FeNiC2O6 (space group R-3)
functional: MACE-MPA-0 (machine-learned potential)
remark: not the ground state
GH: 49.02 GPa
Young's modulus E in the Hill approximation: 128.6 GPa
elastic tensor component C11: 230.8 GPa
elastic tensor component C12: 97.72 GPa
elastic tensor component C13: 65.69 GPa
elastic tensor component C33: 144.9 GPa

NaPF6 (sodium hexafluorophosphate) (space group R-3, no. 148)
functional: DFT (LDA)
GH: 18.49 GPa
Young's modulus E in the Hill approximation: 48.87 GPa
elastic tensor component C11: 76.59 GPa
elastic tensor component C12: 27.59 GPa
elastic tensor component C13: 32.70 GPa

Ru2CoSi6 (space group Immm, no. 71)
functional: MACE-MPA-0 (machine-learned potential)
GH: 59.50 GPa
Young's modulus E in the Hill approximation: 160.4 GPa
VRH Poisson's ratio: 0.348
polycrystalline P-wave velocity: 6.750 km/s
aggregate shear-wave velocity VS: 3.261 km/s
Debye characteristic temperature from elastic data: 451.0 K

Ruddlesden-Popper Ba2ZrO4 (space group I4/mmm)
functional: rigid-ion Morse (force field)
GH: 54.81 GPa
Young's modulus E in the Hill approximation: 141.2 GPa
elastic tensor component C11: 263.5 GPa
elastic tensor component C12: 53.23 GPa
elastic tensor component C13: 46.27 GPa
elastic tensor component C33: 193.6 GPa

TiMoN (space group C2)
functional: PET-OMat-S (machine-learned potential)
GH: 79.40 GPa
Young's modulus E in the Hill approximation: 209.8 GPa
highest Γ-point phonon frequency of the simulation cell: 621.1 cm-1
ΔE vs. Imma order: -15.94 meV per atom

InBNP (space group P-6m2, no. 187)
functional: PBE+D3
remark: doubtful
GH: 24.93 GPa
Young's modulus E in the Hill approximation: 66.26 GPa
elastic tensor component C11: 289.4 GPa
elastic tensor component C12: 178.1 GPa
elastic tensor component C13: 1.12 GPa
elastic tensor component C33: 24.17 GPa

wurtzite GaAs (space group P63mc)
functional: DFT (r2SCAN)
GH: 46.47 GPa
Young's modulus E in the Hill approximation: 115.3 GPa
elastic tensor component C11: 142.4 GPa
elastic tensor component C12: 47.53 GPa
elastic tensor component C13: 30.52 GPa
observed: GaAs (F-43m): shear modulus = 46.6 GPa, Young's modulus = 117 GPa

Li3NbS4 (space group P-43m), on the lattice of Li3CrS4
functional: DFT-PBEsol
GH: 6.22 GPa
Young's modulus E in the Hill approximation: 16.40 GPa
elastic tensor component C11: 38.74 GPa
elastic tensor component C12: 3.20 GPa
elastic tensor component C44: 2.51 GPa

cubic caesium tin bromide (space group Pm-3m, no. 221)
functional: DFT-PBEsol
GH: 9.40 GPa
Young's modulus E in the Hill approximation: 24.79 GPa
elastic tensor component C11: 53.36 GPa
elastic tensor component C12: 7.39 GPa
elastic tensor component C44: 4.64 GPa

Ag6AuPd (space group P4/mmm, no. 123)
functional: EAM (force field)
GH: 35.54 GPa
Young's modulus E in the Hill approximation: 96.46 GPa
elastic tensor component C11: 137.8 GPa
elastic tensor component C12: 99.63 GPa
elastic tensor component C13: 99.87 GPa
elastic tensor component C33: 137.8 GPa

Hf2SnGeO8 (space group Cmmm)
functional: MACE-MPA-0 (machine-learned potential)
GH: 97.91 GPa
Young's modulus E in the Hill approximation: 250.3 GPa
VRH Poisson's ratio: 0.278
polycrystalline P-wave velocity: 6.371 km/s
aggregate shear-wave velocity VS: 3.532 km/s
Debye characteristic temperature from elastic data: 512.7 K

CdCl2-type cadmium dibromide (space group R-3m, no. 166)
functional: SevenNet-0+D3(BJ) (machine-learned potential)
GH: 8.28 GPa
Young's modulus E in the Hill approximation: 21.68 GPa
elastic tensor component C11: 44.31 GPa
elastic tensor component C12: 17.78 GPa
elastic tensor component C13: 9.67 GPa
elastic tensor component C33: 21.33 GPa

SnSi3O8 (space group C2)
functional: DFT-PBE
GH: 23.47 GPa
Young's modulus E in the Hill approximation: 41.83 GPa
VRH Poisson's ratio: -0.109
polycrystalline P-wave velocity: 3.909 km/s
aggregate shear-wave velocity VS: 2.897 km/s

BAlAsN (space group P3m1, no. 156)
functional: PET-OMat-S (machine-learned potential)
GH: 95.48 GPa
Young's modulus E in the Hill approximation: 232.5 GPa
elastic tensor component C11: 303.3 GPa
elastic tensor component C12: 64.23 GPa
elastic tensor component C13: 47.41 GPa
elastic tensor component C33: 309.5 GPa

AlVO4 (aluminium orthovanadate) (space group Cmmm, no. 65)
functional: MACE-MPA-0+D3(BJ) (machine-learned potential)
GH: 115.0 GPa
Young's modulus E in the Hill approximation: 291.2 GPa
VRH Poisson's ratio: 0.266
polycrystalline P-wave velocity: 9.326 km/s
aggregate shear-wave velocity VS: 5.266 km/s
Debye characteristic temperature from elastic data: 824.3 K

Al2Ga2PSb3 (space group R3m, no. 160)
functional: MACE-MPA-0 (machine-learned potential)
GH: 26.58 GPa
Young's modulus E in the Hill approximation: 68.59 GPa
elastic tensor component C11: 94.06 GPa
elastic tensor component C12: 37.30 GPa
elastic tensor component C13: 30.33 GPa
elastic tensor component C33: 106.3 GPa

half-Heusler ScNiBi (space group F-43m)
functional: DFT-PBEsol
GH: 59.89 GPa
Young's modulus E in the Hill approximation: 150.0 GPa
elastic tensor component C11: 188.2 GPa
elastic tensor component C12: 57.23 GPa
elastic tensor component C44: 56.41 GPa

MoTiN2 (space group Cc, no. 9)
functional: PET-OMat-S (machine-learned potential)
GH: 156.9 GPa
Young's modulus E in the Hill approximation: 394.0 GPa
VRH Poisson's ratio: 0.256
polycrystalline P-wave velocity: 8.184 km/s
aggregate shear-wave velocity VS: 4.689 km/s
Debye characteristic temperature from elastic data: 719.9 K

Ni4PtCoMn2 (space group Pmm2, no. 25)
functional: PET-OMat-S (machine-learned potential)
GH: 89.08 GPa
Young's modulus E in the Hill approximation: 226.0 GPa
VRH Poisson's ratio: 0.269
polycrystalline P-wave velocity: 5.194 km/s
aggregate shear-wave velocity VS: 2.921 km/s
Debye characteristic temperature from elastic data: 423.8 K

WTa2N3 (space group P-6, no. 174)
functional: PET-OMAD-S (machine-learned potential)
GH: 164.2 GPa
Young's modulus E in the Hill approximation: 420.7 GPa
elastic tensor component C11: 493.1 GPa
elastic tensor component C12: 245.3 GPa
elastic tensor component C13: 192.3 GPa
elastic tensor component C33: 638.5 GPa

HfNiF6 (space group Fm-3m, no. 225)
functional: PET-OMat-S (machine-learned potential)
GH: 37.22 GPa
Young's modulus E in the Hill approximation: 97.74 GPa
elastic tensor component C11: 200.9 GPa
elastic tensor component C12: 30.27 GPa
elastic tensor component C44: 19.72 GPa

InTaScC (space group P6_3mc, no. 186)
functional: PET-OMAD-S (machine-learned potential)
GH: 77.83 GPa
Young's modulus E in the Hill approximation: 192.5 GPa
elastic tensor component C11: 228.7 GPa
elastic tensor component C12: 66.37 GPa
elastic tensor component C13: 68.14 GPa
elastic tensor component C33: 233.9 GPa

RbTlSnF6 (space group P3m1)
functional: SevenNet-0 (machine-learned potential)
GH: 7.98 GPa
Young's modulus E in the Hill approximation: 21.38 GPa
elastic tensor component C11: 36.98 GPa
elastic tensor component C12: 20.35 GPa
elastic tensor component C13: 14.88 GPa
elastic tensor component C33: 29.02 GPa

ZrHfAl4C5 (space group R3m, no. 160)
functional: SevenNet-l3i5 (machine-learned potential)
GH: 124.4 GPa
Young's modulus E in the Hill approximation: 301.9 GPa
elastic tensor component C11: 350.9 GPa
elastic tensor component C12: 105.6 GPa
elastic tensor component C13: 77.66 GPa
elastic tensor component C33: 357.4 GPa